Compound & Symmetry & Functional & Result \\
\hline
Ba2MnPt4Ga3 & P-4m2 & r²SCAN & Pt–Ga nearest-neighbor distance 2.56 Å; Mn–Pt nearest-neighbor distance 2.62 Å; Ba–Pt nearest-neighbor distance 3.42 Å \\
Ti2Pt9Sb & P4/mmm & r²SCAN & Sb 5p electron count per atom (filled states) 3.2; DOS-weighted average of E − E_F over occupied Sb 5p states -5.72 eV \\
La6Pd5Ag & Immm & r²SCAN & ħω_p 4.54 eV; Fermi-surface rms average of v_F 4.78 ×10⁵ m/s; ρλ 12.2 ×10⁻¹⁶ Ω m²; ħω_p,min 4.15 eV; plasma frequency along the direction where it is highest 4.76 eV; resistivity × MFP along the best axis 11.3 ×10⁻¹⁶ Ω m² \\
Sr4RhTaO8 & Cmmm & r²SCAN & mean Bader charge on strontium atoms 1.60 e; mean Bader charge on rhodium atoms 1.39 e; mean Bader charge on tantalum atoms 2.92 e; mean Bader charge on oxygen atoms -1.34 e \\
Li2YSbS4 & Imma & r2SCAN+SOC & valence-band spin splitting Δ_v 0.00 meV; k-linear spin-splitting coefficient of the valence band 0.00 eV Å; spin splitting Δ_CB 0.00 meV; SOC-induced spin-splitting parameter α (conduction band) 0.00 eV Å \\
Hf3Ni2Zn & P4/mmm & r²SCAN & interband imaginary permittivity ε″ at 0.5 eV 92; interband imaginary permittivity ε″ at 0.75 eV 56; interband imaginary permittivity ε″ at 1 eV 29; interband imaginary permittivity ε″ at 1.25 eV 19; interband imaginary permittivity ε″ at 1.5 eV 18; interband imaginary permittivity ε″ at 2 eV 15 \\
NaLiSr2Br6 & R3 & r2SCAN+rVV10 shifted to the HSE06 gap & photon energy hν at the 1 per micron onset of direct absorption 5.80 eV; calculated absorption threshold measured from the band-gap energy 0.07 eV; photon energy hν at the 10 per micron onset of direct absorption 6.56 eV; direct absorption coefficient at 589 nm 0.00 per μm; ideal solar cell efficiency for a 0.5 μm thick absorber with direct absorption only 0.0 % \\
Tl2Pt5S6 & P21/c & r²SCAN & bulk modulus B_0 72 GPa \\
La3MgC4 & C2/m & r²SCAN & unscreened Drude plasma energy 3.20 eV; unscreened plasma energy (minimum over polarisation directions) 2.99 eV; lowest plasmon frequency 12.78 eV; solar absorptivity of the opaque material 50 %; daylight transmittance of a 10 nm film 37 %; hyperbolic bandwidth 0.00 eV \\
MgCrTeO6 & P-31c & r²SCAN & ħω_p 1.50 eV; Fermi-surface rms average of v_F 1.88 ×10⁵ m/s; ρλ 43.3 ×10⁻¹⁶ Ω m²; ħω_p,min 1.21 eV; plasma frequency along the direction where it is highest 1.96 eV; resistivity × MFP along the best axis 27.8 ×10⁻¹⁶ Ω m² \\
CsAgSnCl6 & P312 & HSE & calculated band gap 3.30 eV \\
Au3Zn4Ga & P4/mmm & r²SCAN & V_zz(Ga) -6.25 ×10²¹ V/m²; EFG asymmetry parameter η at the Ga site 0.00; magnitude of the Ga quadrupole coupling constant 25.9 MHz; highest nuclear quadrupole resonance frequency of gallium 12.9 MHz \\
CsRbReS4 & P21/m & r2SCAN+rVV10 & Re 5d PDOS at E_F (states/eV/Re atom) 1.46; S 3p PDOS at E_F (states/eV/S atom) 0.44 \\
Sr2PtAl & Amm2 & r²SCAN & Pt 5d electron count per atom (filled states) 9.4; DOS-weighted average of E − E_F over occupied Pt 5d states -3.21 eV; Al 3p electron count per atom (filled states) 2.8; DOS-weighted average of E − E_F over occupied Al 3p states -2.00 eV \\
Y4Co3Zn & Pmm2 & r²SCAN & ΔH_f -0.12 eV per atom \\
Ca2Ag5Al5 & Pmmm & r²SCAN & real part ε_1 of the complex permittivity for 633 nm light -1.1; ε_2 at 633 nm 19 \\